DFT results

According to r²SCAN, Mg3Y3AgZn2(10-10) surface in P-62m (19.4 Å thick) has a mean nearest-neighbour distance of 2.893 Å, a slab thickness between the outermost nuclei of 18.15 Å and a shortest interatomic distance d_min of 2.780 Å.
According to r²SCAN, CoPdNi2(110) surface in P4/mmm (3.6 Å thick) has a vacuum work function of 4.8 eV.
At the DFT-LDA level, Sb4Se3Te3(010) surface in Immm (12.1 Å thick) shows a D(E) averaged from about 0.2 eV below to about 0.2 eV above E_F of 0.544 states/eV per atom.
At the vdW-DF3-opt2 level, BaSrNiH4 in Cmcm shows an effective mass of electrons of 0.55 m0.
According to HSE, Br_{Se} (site 1 of 2) in Pb7S2Se3Te2 in P-1 (1/6 substitution) has a substitutional energy of 0.2 eV.
At the r²SCAN level, Sr6Rh2Ag in P-31m shows a volume per atom of 39 Å³ per atom.
At the optB88-vdW level, Br substituting for Se (site 5 of 5) in NbW3Se5Te3 in P1 (1 in 10) shows a D(E) averaged from about 0.4 eV below to about 0.4 eV above E_F of 0.367 states/eV per atom.
According to r²SCAN, Pb7Se6Te(100) surface in C2/m (13.6 Å thick) has a VBM depth below vacuum of 4.6 eV.
According to r²SCAN, the (311) surface of α-Sn in Fd-3m (5.9 Å film, hydrogen-capped) has an EA of 3.6 eV.
At the r²SCAN level, BaCo2F6(11-20) surface in P-31m (8.0 Å thick) shows a VBM depth below vacuum of 5.3 eV.
According to HSE, fluorite-type PtIn2(311) surface (7.7 Å thick) has a vacuum work function of 4.4 eV.
According to r²SCAN+SOC, Al_{Ga} (4-fold site) in ScIr2Ga7 in Fmmm (1/21 substitution) has a D(E) averaged from about 0.4 eV below to about 0.4 eV above E_F of 0.391 states/eV per atom.
According to HSE, the (10-10) surface of Sc6FeSe2 in P-62m (19.0 Å film) has a calculated VBM–CBM gap of 0.0 eV.
According to GGA-PBEsol, CrVMoO7 in P-1 has a largest atomic spin magnetic moment of 2.252 Bohr magnetons.
According to GGA-PBEsol, PtCuAl4 in C2/m has a compression modulus of 118 GPa.
At the r²SCAN+D3(BJ)-ATM level, V_{Zn}^{×} (site 2 of 2) in Mg3Zn4O7 in Imm2 (relative to the pure elements, supercell of 28 atoms) (remark: doubtful: it includes the strain energy of another functional's geometry) shows a defect formation energy of 6.4 eV.